Calculations on C at the Σ19 (116)[1-10] symmetric tilt grain boundary in bcc Mo (interstitial, 1.63 solute atoms per nm²) with r²SCAN yield a shortest C-Mo distance of 2.13 Å, a Bader charge of the C solute of -1.53 e and an expansion normal to the boundary, relative to the clean one of 0.01 Å.